First-principles data

With PET-MAD-S 1.6 (machine-learned potential), we obtain for Au<sub>4</sub>Cu<sub>3</sub> [I4/mmm, #139] (remark: doubtful: it relaxed to a cell whose proportions differ from the given one's by over 8%) an enthalpy of formation of 0.0 eV per atom.
With OFR2, we obtain for FeNbTi<sub>3</sub> [C2/m, #12] (remark: doubtful: it includes the strain energy of another functional's geometry) an enthalpy of formation of -0.1 eV per atom.
Calculations on Ti2Ni4ZnAl [P-3m1] with r²SCAN yield an enthalpy of formation of -0.4 eV per atom.
With LAK, we obtain for AgScSi<sub>2</sub> [P4/nmm, #129] (remark: doubtful: it includes the strain energy of another functional's geometry) an enthalpy of formation of 0.0 eV per atom.
With MACE-MPA-0 (machine-learned potential), we obtain for Cu<sub>2</sub>Li<sub>2</sub>O<sub>3</sub> [I4<sub>1</sub>/amd, #141] an enthalpy of formation of -1.1 eV per atom.
With optPBE-vdW, we obtain for U<sub>2</sub>W [I4/mmm, #139] an enthalpy of formation of 0.2 eV per atom.
Calculations on VSn3Se8 [P-3m1] with vdW-DF-cx (remark: doubtful: it includes the strain energy of another functional's geometry) yield an enthalpy of formation of -0.4 eV per atom.
With r²SCAN, we obtain for Co<sub>5</sub>Ni<sub>3</sub>Pt<sub>2</sub> [Amm2, #38] (remark: doubtful: it includes the strain energy of another functional's geometry) an enthalpy of formation of 0.0 eV per atom.
With rev-vdW-DF2, we obtain for As<sub>2</sub>CSi [Pmn2<sub>1</sub>, #31] an enthalpy of formation of 0.6 eV per atom.
Calculations on CaK2I4 [C2/m] with PBEsol yield an enthalpy of formation of -1.7 eV per atom.
Calculations on AgCo<sub>7</sub> [P-6m2, #187] with SevenNet-l3i5 (machine-learned potential) yield an enthalpy of formation of 0.2 eV per atom.
With SevenNet-0+D3(BJ) (machine-learned potential), we obtain for ScInS3 [P2/m] an enthalpy of formation of -1.1 eV per atom.
With AM05, we obtain for Hg5Se4Te [R3m] (remark: doubtful: it includes the strain energy of another functional's geometry) an enthalpy of formation of -0.3 eV per atom.
Calculations on CY [P-6m2, #187] with SevenNet-l3i5 (machine-learned potential) yield an enthalpy of formation of 0.3 eV per atom.
With r²SCAN, we obtain for CsGd<sub>4</sub>Rb<sub>3</sub>Te<sub>8</sub> [R-3m, #166] an enthalpy of formation of -1.6 eV per atom.
With MS1, we obtain for Al<sub>2</sub>InN<sub>2</sub>P [P3m1, #156] (remark: doubtful: it includes the strain energy of another functional's geometry) an enthalpy of formation of -0.5 eV per atom.
Calculations on B<sub>6</sub>Ga<sub>2</sub>N<sub>5</sub>P<sub>3</sub> [P3m1, #156] with HSE06 (remark: doubtful: it includes the strain energy of another functional's geometry) yield an enthalpy of formation of -0.3 eV per atom.
With rev-vdW-DF2, we obtain for S<sub>4</sub>Ta<sub>2</sub>Te<sub>2</sub>W [P3m1, #156] an enthalpy of formation of -0.8 eV per atom.
Calculations on Au<sub>4</sub>Cd<sub>3</sub>Hf<sub>2</sub> [P-3m1, #164] with r²SCAN yield an enthalpy of formation of -0.3 eV per atom.
With HSE06, we obtain for Cl<sub>5</sub>Cs<sub>2</sub>In [P4/mmm, #123] an enthalpy of formation of -1.7 eV per atom.
Calculations on Al<sub>6</sub>N<sub>5</sub>P [R3, #146] with WC (remark: doubtful: it includes the strain energy of another functional's geometry) yield an enthalpy of formation of -1.2 eV per atom.
With r²SCAN, we obtain for La<sub>2</sub>N<sub>2</sub>Te<sub>2</sub>Ti [I4/mmm, #139] an enthalpy of formation of -1.8 eV per atom.
Calculations on Pd<sub>2</sub>Se<sub>3</sub> [R-3, #148] with PBEsol yield an enthalpy of formation of -0.3 eV per atom.
Calculations on PSi [P6<sub>3</sub>mc, #186] with rev-vdW-DF2 yield an enthalpy of formation of 0.1 eV per atom. In experiments on PSi (Cmc21), the formation enthalpy is -15 kcal/mol, or -0.325 eV/atom.
Calculations on KScTe<sub>4</sub> [P4/nbm, #125] with r²SCAN yield an enthalpy of formation of -1.0 eV per atom.
With PBEsol, we obtain for GeSc<sub>4</sub>Se<sub>8</sub>Sn [R3m, #160] an enthalpy of formation of -1.2 eV per atom.
With PET-OMat-S (machine-learned potential), we obtain for As<sub>2</sub>BiLa<sub>4</sub>Te [Imma, #74] an enthalpy of formation of -1.4 eV per atom.
With optB86b-vdW, we obtain for PbSe<sub>2</sub>Zn [I-42d, #122] an enthalpy of formation of -0.5 eV per atom.
With PET-OMAD-S (machine-learned potential), we obtain for Au<sub>6</sub>InTi [C2/m, #12] an enthalpy of formation of -0.2 eV per atom.
Calculations on Ga<sub>6</sub>Pd [P4/mmm, #123] with PBEsol yield an enthalpy of formation of -0.1 eV per atom.
Calculations on Nb<sub>2</sub>Ru<sub>6</sub>Ta<sub>3</sub>Ti [P4mm, #99] with BEEF-vdW yield an enthalpy of formation of -0.4 eV per atom.
With SCAN+rVV10, we obtain for Al<sub>5</sub>MnOs<sub>6</sub> [Cmmm, #65] (remark: doubtful: it includes the strain energy of another functional's geometry) an enthalpy of formation of -0.5 eV per atom.